r²SCAN+rVV10 predicts that Sn9Cu9Li17Na in P3m1, #156 has a ρ of 5.32 g/cm³, a decomposition energy (negative if stable) of 21 meV/atom, a cohesive energy of 3.00 eV per atom and a density of states at the Fermi level of 0.26 per eV per atom.
r²SCAN predicts that ordered WGe0.25Si1.75 in P4mm, #99 has a ρ of 10.21 g/cm³, a decomposition energy (negative if stable) of 29 meV/atom, a cohesive energy of 5.95 eV per atom and a density of states at the Fermi level of 0.06 per eV per atom.